First-principles data

HSEsol predicts that B6MgSc2(10-10) surface (P6/mmm) (slab thickness = 18.6 Å) has a theoretical bandgap energy of 0.00 eV.

hybrid DFT (HSE06) predicts that AgAu5(010) surface (Cmmm) (slab thickness = 12.4 Å) has a theoretical bandgap energy of 0.00 eV.

HSE12 gives FeGaMn2(110) surface (Fm-3m) (slab thickness = 6.1 Å) a theoretical bandgap energy of 0.00 eV.

HISS predicts that GeMgO6Y2(11-20) surface (R-3) (slab thickness = 8.1 Å) has a theoretical bandgap energy of 5.82 eV.

r2SCAN+SOC gives Ga2SeTi6 (Fm-3m) a theoretical bandgap energy of 0.21 eV.

When Nb3Te (Pm-3n) is measured, the band gap is 0 eV (A15, a metal, no gap). PBEsol+DMFT gives Nb3Te (Pm-3n) a theoretical bandgap energy of 0.00 eV.

DFT (r2SCAN) gives the (110) surface of Pd5Ge (C2/m) (13.3 Å film) a theoretical bandgap energy of 0.00 eV.

PBEsol+DMFT gives the (0001) surface of Fe4CoAl2 (R-3m) (5.8 Å film) a theoretical bandgap energy of 0.00 eV.